First-principles data

| Crystal | Symmetry | Case | Functional | Remark | Result |
|---|---|---|---|---|---|
| gallium(III) antimonide | F-43m, cubic | shear plane (110), shear direction [1-10], remaining stresses zero | RPBE | - | Cauchy shear stress at 21% shear strain 3.48 GPa; Cauchy shear stress at 24.5% shear strain 3.69 GPa; Cauchy shear stress at 28% shear strain 3.79 GPa; Cauchy shear stress at 31.5% shear strain 3.75 GPa; Cauchy shear stress at 35% shear strain 3.65 GPa |
| beryllium monoxide | P6_3mc, hexagonal | wurtzite phase, under pure shear stress on the (10-10) plane in the [-12-10] direction | GGA-PBEsol | - | Cauchy shear stress at 21% shear strain 24.6 GPa; Cauchy shear stress at 24.5% shear strain 26.1 GPa; Cauchy shear stress at 28% shear strain 26.7 GPa; Cauchy shear stress at 31.5% shear strain 26.5 GPa; Cauchy shear stress at 35% shear strain 25.2 GPa |
| tungsten(IV) sulfide | P6_3/mmc, hexagonal | 2H structure, (10-10)[-12-10] shear strain applied, other strain components free to relax | rev-vdW-DF2 | past the first instability in r2SCAN+rVV10 | Cauchy shear stress at 14% shear strain 10.8 GPa; Cauchy shear stress at 17.5% shear strain 12.0 GPa; Cauchy shear stress at 21% shear strain 12.3 GPa; Cauchy shear stress at 24.5% shear strain 11.9 GPa |
| aluminum monophosphide | F-43m, cubic | shear plane (111), shear direction [1-10], remaining stresses zero | r²SCAN | - | Cauchy shear stress at 1.4% shear strain 0.59 GPa; Cauchy shear stress at 3.5% shear strain 1.46 GPa; Cauchy shear stress at 7% shear strain 2.86 GPa; Cauchy shear stress at 10.5% shear strain 4.16 GPa; Cauchy shear stress at 14% shear strain 5.31 GPa; Cauchy shear stress at 17.5% shear strain 6.31 GPa |
| Ge | Fd-3m | ordered alloy with Zn on 1 of 16 Ge sites, neutral Ge15Zn cell of symmetry F-43m, in shear on (111) along [11-2], other stresses relaxed | r²SCAN | - | Cauchy shear stress at 21% shear strain 5.14 GPa; Cauchy shear stress at 24.5% shear strain 5.49 GPa; Cauchy shear stress at 28% shear strain 5.67 GPa; Cauchy shear stress at 31.5% shear strain 5.70 GPa; Cauchy shear stress at 35% shear strain 5.72 GPa; Cauchy shear stress at 38.5% shear strain 5.59 GPa |
| Pt2Si | I4/mmm | in shear on (011) along [100], other stresses relaxed | r²SCAN | - | Cauchy shear stress at 8.3% shear strain 8.91 GPa |
| Co | P63/mmc | under a constant hydrostatic pressure of 4 GPa, in shear on (0001) along [1-100], other stresses relaxed, stress and strain counted from the hydrostatic state | r²SCAN | - | Cauchy shear stress at 8.3% shear strain 4.12 GPa; Cauchy shear stress at 8.8% shear strain 4.11 GPa; Cauchy shear stress at 9.2% shear strain 4.04 GPa |
| aluminium arsenide | F-43m, cubic | shear plane (111), shear direction [11-2], constant isotropic confining pressure 4 GPa, all other stresses relaxed, stress and strain zeroed after pressurization | GGA-PBEsol | - | Cauchy shear stress at 1.4% shear strain 0.43 GPa; Cauchy shear stress at 3.5% shear strain 1.01 GPa; Cauchy shear stress at 7% shear strain 1.86 GPa; Cauchy shear stress at 10.5% shear strain 2.55 GPa; Cauchy shear stress at 14% shear strain 3.08 GPa; Cauchy shear stress at 17.5% shear strain 3.49 GPa |
| columbium | Im-3m, cubic | shear plane (112), shear direction [11-1], remaining stresses zero | GGA-PBEsol | - | Cauchy shear stress at 21% shear strain 9.20 GPa; Cauchy shear stress at 24.5% shear strain 10.8 GPa; Cauchy shear stress at 28% shear strain 12.2 GPa |
| ScN | Fm-3m | in shear on (111) along [11-2], other stresses relaxed | r²SCAN | past the first instability in r2SCAN | Cauchy shear stress at 10.5% shear strain 17.1 GPa; Cauchy shear stress at 14% shear strain 22.4 GPa; Cauchy shear stress at 17.5% shear strain 27.1 GPa; Cauchy shear stress at 21% shear strain 31.3 GPa; Cauchy shear stress at 24.5% shear strain 34.7 GPa; Cauchy shear stress at 28% shear strain 37.7 GPa |
| cadmium(II) selenide | F-43m, cubic | shear plane (111), shear direction [11-2], remaining stresses zero | GGA-PBEsol | - | Cauchy shear stress at 42% shear strain 1.95 GPa; Cauchy shear stress at 43.8% shear strain 1.96 GPa; Cauchy shear stress at 45.5% shear strain 1.94 GPa; Cauchy shear stress at 47.2% shear strain 1.90 GPa; Cauchy shear stress at 49% shear strain 1.79 GPa |
| platinum dialuminide | Fm-3m, cubic | fluorite structure, (110)[1-10] shear, other stress components relaxed | r²SCAN | past the peak, where the crystal may have given way; past the first instability in r2SCAN | Cauchy shear stress at 43.8% shear strain 15.6 GPa |